Calculated properties

Formula; Space group; Case; Functional; Remark; Result; expt.
AlCu3Ni3Rh; R3m; -; r2SCAN; -; E_form -0.08 eV/atom; -
AsGaCl6; R-3; -; HSE06; -; "density 3.244 g/cm^3; mean distance to the closest neighbouring atom 2.399 Å; a 6.172 Å; cell parameter along the c axis 16.64 Å; ⟨d⟩ from the As site to its 6 NNs 2.503 Å"; -
MnIn12; Im-3; -; r2SCAN; -; "a 8.673 Å; density 7.294 g/cm^3; mean distance to the closest neighbouring atom 3.124 Å; smallest first-neighbour distance of indium 3.124 Å; maximum first-shell In–neighbour separation r_max 3.307 Å"; -
Sn5AuSc; P4/mmm; lattice fixed to that of ScAuIn5; LDA; -; calculated bandgap energy 0.00 eV; -
Ca2SiSe4; P21/m; -; revTPSS; doubtful: it includes the strain energy of another functional's geometry; E_form -1.39 eV/atom; -
Al5Co4Fe; P4/mmm; -; PET-OMat-S (machine-learned potential); without LO-TO splitting; highest phonon wavenumber at q = 0 (without LO–TO splitting) 399 cm⁻¹; -
Pt3SSe3Te2; Cm; -; rMS-RPBEl; -; average DOS within approximately ±0.2 eV of the Fermi level 0.287 states/eV per atom; -
ordered AgZnAl0.5Ga0.5Se3; P1; [010] axis strained uniaxially by -1.5%; HSE06; -; electron band mass 0.14 m0; -
open-framework elemental silicon (Si24); -; +1.6% strain along [001], no Poisson relaxation; PBEsol; -; "reciprocal of the direction-averaged inverse hole effective mass 0.292 m0; strain energy per atom 2.342 meV atom⁻¹; σ (uniaxial, tension positive) 2.170 GPa"; unstrained Si (Fd-3m): hole mass 0.49 m_e (300 K)
VKCsF2Br4; I-4m2; lattice fixed to that of CsRbVF2Br4; HSE06; -; "mean distance to the closest neighbouring atom 2.530 Å; ⟨d⟩ from the K site to its 12 NNs 3.778 Å"; -
C52H46O4; P-1; at 1 GPa; rVV10; -; calculated minimum direct band gap 1.851 eV; -
V2HfN; Cmc2_1; -; PBEsol; -; calculated bandgap energy 0.00 eV; -